DFT results

At the ADP (force field) level, hcp Cu ((0001)-plane biaxial strain: +4.5%, cell clamped out of plane) shows a lowest optical-branch frequency at the BZ center (negative for an imaginary mode) of 107.1 cm⁻¹.
At the SevenNet-l3i5 (machine-learned potential) level, tetragonal SbTeO (I4/mmm, #139) shows a lowest optical-branch frequency at the BZ center (negative for an imaginary mode) of -69.90 cm⁻¹.
At the PET-OMAD-S (machine-learned potential) level, LuYAl6 (P4/mmm) shows a lowest optical-branch frequency at the BZ center (negative for an imaginary mode) of 113.4 cm⁻¹.
According to PBEsol, cubic Rh$_{3}$Au (Pm$\bar{3}$m, #221) has a lowest optical-branch frequency at the BZ center (negative for an imaginary mode) of 140.7 cm⁻¹.